Simulation summary

According to GGA-PBEsol, S substituting for Si at the (131) twin boundary in C54 TiSi2 (1.37 solute atoms per nm², with a the shortest axis and c the longest) (remark: not checked against measurements) has a minimum E_seg with respect to an equivalent bulk TiSi2 site (negative if bound) of -0.24 eV.